DFT results

AcSi2 (P4_2/mmc), (113) surface plane by r2SCAN+rVV10 => surface energy σ 0.92 J m⁻²
Bi2Au5Sb4 (P-3m1) by r2SCAN+D4 => ΔEf 0.01 eV/atom
VSbO5 (P4_12_12) by r2SCAN meta-GGA => mean atomic volume 15.5 Å^3/atom
TaNb2Bi (P4/nmm), (001) surface by r2SCAN+rVV10 => work function φ 4.09 eV
Li8Zn4GaGe2VS16 (I-4), (112) surface by band alignment in G0W0 (on r2SCAN's bands) (remark: from the mean of two faces 0.3 eV apart) => E_vac − E_VBM (G0W0, lowest-energy surface) 7.15 eV, depth of the G0W0 quasiparticle conduction band edge below the vacuum level 4.35 eV
IrSnZnMgSbO8 (P2_1) by HSE06 hybrid DFT => ΔEf -1.55 eV/atom
PbScIn5Hf(BO3)8 (R3), (0001) surface by r2SCAN meta-GGA => surface energy σ 0.39 J m⁻²
Al3NbO12P2 (P3_1) by r2SCAN meta-GGA => net magnetic moment μ 0.00 μ_B/atom
Sr2Ca2Be3SO4F12 (P1) by r2SCAN+U, scaled to measurement => photoluminescence (PL) emission energy of divalent manganese from r2SCAN with a Hubbard U correction 2.41 eV
W2HfO6 (Pbcn) by r2SCAN meta-GGA => ρ_calc 10.40 g cm⁻³, energy above the lowest-energy combination of other phases 170 meV atom⁻¹, cohesive energy 6.87 eV/atom, Fermi-level density of states 0.05 per eV per atom
SnBa2S4 (P2_1/c) by HSE06 hybrid DFT => calculated minimum direct band gap 3.02 eV, calculated SOC-corrected band gap 3.01 eV
Al2ZrGe (I4/mmm), compare: mixture by PBEsol against the same mixture relaxed again => PBEsol energy relative to the mixture of competing phases 8 meV atom⁻¹